Computed values

Sr2NiO2Br2 in I4/mmm, spins alternating (101) planes by rev-vdW-DF2 -> volumetric mass density 5.161 g cm⁻³, average nearest-neighbour interatomic distance 2.471 Å
rhombohedral ZnGd3O in R-3m by DFT-PBEsol -> ΔEf -1.31 eV/atom
tetragonal VAu in P4/mmm by TM -> net spin moment 0.00 μB/atom
trigonal SnPt2S2Se4 in P3m1, ε = +1.5% along [0001], all other strain components zero by r2SCAN+D3(BJ) -> average nearest-neighbour interatomic distance 2.527 Å, shortest center-to-vertex distance in the S coordination polyhedron 2.434 Å, longest center-to-vertex distance in the S coordination polyhedron 2.590 Å